DFT results

Compound & Symmetry & Case & Method & Result \\
\hline
CuAsSe & Pnma & point defect Ge_As, 1 in 8 & r2SCAN meta-GGA & lattice constant a 11.74 Å; lattice constant b 3.897 Å; lattice constant c 5.600 Å; mean distance from the doped site to its 4 nearest neighbours 2.460 Å; change in volume per atom -0.293 % \\
SrAgVTe3 & P21/m & - & r2SCAN meta-GGA & lattice constant a 8.315 Å; lattice constant b 4.268 Å; lattice constant c 9.854 Å \\
ilmenite-type MgSiO3 & - & point defect Ru_Mg, 1 in 14 & HSE06 hybrid DFT & lattice constant a 4.722 Å; lattice constant c 13.63 Å; mean distance from the doped site to its 6 nearest neighbours 2.106 Å; change in volume per atom 0.447 % \\
ZrTa2N & P4/nmm & - & r2SCAN meta-GGA & lattice constant a 3.322 Å; lattice constant c 11.17 Å \\